Computed values

Within SOGGA, a neutral zirconium-on-cobalt antisite (ZrCo) (site 1 of 4) in Zr3Co8Ni in No. 8 (36-atom host supercell) is found to have a density of states within about 0.4 eV of the Fermi level of 1.325 states/eV per atom, a spin polarisation near the Fermi level of -40.00 %, a net spin moment of the cell of 17.46 μB and a largest spin moment on one atom of 1.057 μB. Ge7Si4C in Cm was studied in HSE12, where its density of states within about 0.4 eV of the Fermi level equals 0.027 states/eV per atom. Y4AuGaO in P21/m was studied in optB88-vdW, where its density of states within about 0.4 eV of the Fermi level equals 0.444 states/eV per atom. A neutral vacant sulfur site (VS) (site 3 of 6) in SnPtS3Te in No. 8 (24-atom host supercell) was studied in r2SCAN, where its density of states within about 0.4 eV of the Fermi level equals 0.138 states/eV per atom. Within HSE06, a neutral vacant boron site (VB) in CaPt2B2C in No. 139 (30-atom host supercell) is found to have a density of states within about 0.4 eV of the Fermi level of 0.144 states/eV per atom. Within optB88-vdW, substitutional phosphorus on the carbon site (PC) in HfZrCN in No. 119 (substituted fraction x = 1/8) is found to have a density of states within about 0.4 eV of the Fermi level of 0.261 states/eV per atom. Within r²SCAN+SOC, substitutional zinc on the gallium site (ZnGa) in SrMgPd2Ga in No. 119 (substituted fraction x = 1/5) is found to have a density of states within about 0.4 eV of the Fermi level of 0.424 states/eV per atom. Within rev-vdW-DF2, SrRh2SiGe in No. 67 is found to have a density of states within about 0.4 eV of the Fermi level of 0.528 states/eV per atom.